Calculated properties

AlGa<sub>2</sub>InS<sub>6</sub> (space group C2/c) by DFT-LDA => electron band mass 0.15 m0
Br<sub>6</sub>GeMn<sub>2</sub> (space group C2/m) by HSE06 hybrid DFT (remark: doubtful: differences from other cells or methods may come from unequal k-meshes, smearings or other settings) => electron band mass 0.60 m0
As<sub>3</sub>B<sub>4</sub>GaPSb (space group P1) by HSE06 hybrid DFT (remark: doubtful) => electron band mass 0.29 m0
AsO<sub>8</sub>VY<sub>2</sub> (space group I-4m2) by DFT (PBEsol) => electron band mass 2.13 m0
Cd<sub>2</sub>PoSe (space group I-42d) by r2SCAN meta-GGA => electron band mass 0.03 m0
Ba<sub>6</sub>GeO<sub>2</sub>Si (space group I-42m) by r2SCAN meta-GGA (remark: doubtful: the gap is so narrow that the bands may be inverted) => electron band mass 0.14 m0
GaAlS3 (space group Pnma) by r2SCAN meta-GGA => electron band mass 0.55 m0
O<sub>6</sub>Pb<sub>3</sub>Sn (space group R-3) by DFT-LDA => electron band mass 1.70 m0
BiLa<sub>3</sub>O<sub>12</sub>Pb<sub>2</sub>Sn<sub>2</sub> (space group R3) by DFT (PBEsol) => electron band mass 0.97 m0
BeSe<sub>2</sub>TeZn<sub>2</sub> (space group Cm) by r2SCAN meta-GGA => electron band mass 0.16 m0
MoSeTe (space group P6<sub>3</sub>mc), 2D form, 1 layer by HSE06 hybrid DFT => electron band mass 0.56 m0
S<sub>2</sub>TeZn<sub>3</sub> (space group Imm2) by MS1 => electron band mass 0.15 m0